Compound & Case & Theory & Remark & Interaction potential at an internuclear distance of 0.2 Å [eV] & Interaction potential at an internuclear distance of 0.25 Å [eV] & Interaction potential at an internuclear distance of 0.3 Å [eV] & Interaction potential at an internuclear distance of 0.35 Å [eV] & Interaction potential at an internuclear distance of 0.4 Å [eV] & Interaction potential at an internuclear distance of 0.45 Å [eV] \\
\hline
neutral P atom interacting with a neutral Cu atom in vacuum & lowest electronic state found, relative to the separate atoms & scalar-relativistic r2SCAN & not checked against measurements & 8291.4 & 5197.4 & 3395.9 & 2288.3 & 1585.1 & 1134.4 \\